Simulation summary

transition-state theory on HSE06-D3(BJ)//r²SCAN+rVV10 predicts that the reaction [C4H12NSi]* + Ru(tmm)(CO)3 → [C4H12NSi]Ru(tmm)(CO)2* + CO (Ru(tmm)(CO)3 = tricarbonyl(trimethylenemethane)ruthenium) at a full inhibitor layer of bis(dimethylamino)dimethylsilane (bound by SiMe2(NMe2)2 + H* → SiC4H12N* + C2H7N; 0.7 per nm²) on SiOCH, modeled as methylated amorphous SiO$_{2}$ with 2.8 Si-CH$_{3}$ and 1.4 OH per nm² (1.45 nm² slab cell, gas phase at 10 Pa) (remark: not checked against measurements; an unconfirmed saddle; one patch of a glass that a learned potential made; the slab may have a lower form; with estimated vibrations) has a log10 of the net rate per site in s⁻¹, ignoring competing reactions (150 °C) of -18.2, a log10 of the net rate per site in s⁻¹, ignoring competing reactions (250 °C) of -14.8 and a log10 of the net rate per site in s⁻¹, ignoring competing reactions (350 °C) of -12.5.